| compound | space group | system | method | remark | result | lab value |
|---|---|---|---|---|---|---|
| NbO2F | R3 | - | r²SCAN | - | calculated density 3.25 g/cc; energy relative to competing phases 150 meV per atom; cohesive energy Ec 6.20 eV/atom | NbO2F (cubic, Pm-3m): density 4 g/cm³ (298 K) |
| cubic Co1 Mo4 W3 | No. 229 | - | r²SCAN | - | formation energy 0.09 eV/atom | - |
| BaCoTe3 | P21/c | - | r²SCAN | - | volume 31.6 Å³ per atom | - |
| trigonal Co3 Mn1 Se4 | No. 164 | - | r²SCAN+rVV10 | - | magnetic moment 1.08 μB per atom | - |
| monoclinic Al6 Cs5 F30 Li3 Ti1 | No. 8 | - | r²SCAN | - | theoretical electronic band gap 4.91 eV | - |
| tetragonal Cr2 La1 N6 Th2 | No. 139 | (101) surface | GGA-PBEsol | - | specific surface energy 1.39 J/m² | - |
| orthorhombic As4 Ba2 Fe3 Ir1 | No. 21 | - | GGA-PBEsol | - | volume 19.4 Å³ per atom | - |
| monoclinic Co2 Pd7 Te6 | No. 5 | double counting: fixed, bands: r2scan, kelvin: 600 | r²SCAN+DMFT at 600 K with a fixed double counting, paramagnetic | - | largest screened local moment along one axis from paramagnetic DMFT 0.72 μ_B; largest instantaneous local magnetic moment along one axis from DMFT 1.57 μ_B | - |
| tetragonal Co2 Ga4 Mn1 | No. 123 | - | PBEsol+DMFT at 600 K with a fixed double counting, paramagnetic | - | DMFT bandgap Eg in the PM phase 0.0 eV; largest instantaneous local magnetic moment along one axis from DMFT 2.80 μ_B; long-time local moment from DMFT 2.27 μ_B | - |
| Ca7Ni13 | P-6m2 | (0001) surface | r²SCAN | - | specific surface energy 0.96 J/m² | - |
| cubic F6 Sc1 Y1 | No. 225 | - | r²SCAN | - | theoretical lowest direct bandgap 7.58 eV | - |
| orthorhombic In1 Pt4 Sc3 | No. 51 | - | r²SCAN | - | volume 17.7 Å³ per atom | - |
| monoclinic S6 Sb3 V1 | No. 11 | - | r²SCAN+rVV10 | - | volume 23.6 Å³ per atom | - |
| NbV7O8 | I-42m | (110) surface | r²SCAN | may be polar | specific surface energy 1.28 J/m² | - |
| orthorhombic monocalcium aluminate | No. 63 | - | HSE06 | - | theoretical electronic band gap 6.27 eV | - |
| hexagonal O3 Sr1 V1 | No. 194 | double counting: fixed, bands: r2scan, kelvin: 600 | r²SCAN+DMFT at 600 K with a fixed double counting, paramagnetic | - | DMFT bandgap Eg in the PM phase 0.0 eV; largest screened local moment along one axis from paramagnetic DMFT 0.59 μ_B; largest instantaneous local magnetic moment along one axis from DMFT 1.69 μ_B | - |
| tetragonal In1 Pt2 Sc1 Te5 | No. 140 | - | r²SCAN+rVV10 | - | volume 25.7 Å³ per atom | - |
| tetragonal Co1 Pd1 V1 | No. 107 | - | r²SCAN | - | shear modulus μ 69 GPa; E 183 GPa | - |
| monoclinic C2 Cu1 F12 Fe2 Hf1 O4 | No. 15 | - | r²SCAN+rVV10 | the magnetic order is undecided | magnetic moment 0.18 μB per atom | - |
| RuIrSn6 | P-1 | - | r²SCAN | - | formation energy -0.14 eV/atom | - |
| tetragonal Au2 Sb1 V1 | No. 139 | - | r²SCAN+rVV10 | - | formation energy 0.02 eV/atom | - |
| tetragonal Co1 La1 | No. 141 | - | r²SCAN | - | volume 24.7 Å³ per atom | - |
| BiCu3Fe4O12 | Im-3 | (111) surface | r²SCAN+U | may be polar | specific surface energy 1.31 J/m² | - |
| rhombohedral K2 Sb2 Te3 | No. 166 | - | rev-vdW-DF2 | - | formation energy -0.28 eV/atom | - |